First-principles data

Calculations on HfSnO4 (010) (space group P2/c) with r2SCAN meta-GGA yield a surface energy σ of 1.47 J m⁻². Calculations on CeCo2GeC (112) (space group Cmcm) with r2SCAN meta-GGA yield a surface energy σ of 1.40 J m⁻². With r²SCAN+rVV10, we obtain for Sr2Pd2Sb (101) (space group C2/c) a surface energy σ of 0.84 J m⁻². Calculations on Bi2FeO6 (01-11) (space group P321) with r²SCAN+U+rVV10 yield a surface energy σ of 0.85 J m⁻². With r2SCAN meta-GGA, we obtain for YNiGa2 (010) (space group Cmcm) (without spin polarization) a surface energy σ of 1.29 J m⁻². Calculations on the (20-21) surface of SrPt3Cu2 (space group P6/mmm) with r2SCAN meta-GGA yield a surface energy σ of 1.53 J m⁻². With r2SCAN meta-GGA, we obtain for Li4Cu3Ni3Te2O16 (01-12) (space group R32) a surface energy σ of 1.20 J m⁻². With r2SCAN meta-GGA, we obtain for Mg8Sn (211) (space group I4/mmm) a surface energy σ of 0.68 J m⁻². Calculations on Rh2Sn3 (10-10) (space group P63/mmc) with r2SCAN meta-GGA yield a surface energy σ of 1.02 J m⁻². With r2SCAN meta-GGA, we obtain for Co3Ga (0001) (space group P63/mmc) a surface energy σ of 1.52 J m⁻². Calculations on the (011) surface of Na5BaI7 (space group Cmcm) with r²SCAN+rVV10 yield a surface energy σ of 0.28 J m⁻². Calculations on LaAgSb2 (102) (space group P4/nmm) with r2SCAN meta-GGA yield a surface energy σ of 0.72 J m⁻².